Computed values

Within harmonic transition-state theory on RPBE//rev-vdW-DF2, the reaction SiBr2N(CH3)2* → SiBrN(CH3)2* + Br* on Si-terminated tetragonal MoSi2(112) is found to have a log10(k_f/s⁻¹) at 200 °C of 11.9, a log10(k_f/s⁻¹) at 300 °C of 12.0, a log10(k_f/s⁻¹) at 400 °C of 12.1 and a common logarithm of the rate constant of the back reaction in s⁻¹ per site, at 300 °C and unit coverages of 7.9. Within harmonic transition-state theory on RPBE//rev-vdW-DF2, *CH3CH2I → *CH2CH2I + *H over Ru(0001) (remark: the saddle is mainly another motion than the bond's breaking; a reactant or product has no intact minimum; further bonds break past the saddle) is found to have a log10(k_f/s⁻¹) at 200 °C of 12.0, a log10(k_f/s⁻¹) at 300 °C of 12.2, a log10(k_f/s⁻¹) at 400 °C of 12.3 and a log10 of the reactive uptake coefficient per gas-surface collision at T = 300 °C of -0.6.